Calculated properties

compound  symmetry  functional  mean bond length between the Cu site and its 8 nearest neighbours [Å]
monoclinic CuAg2Sn4  No. 12  DFT (r2SCAN)  2.736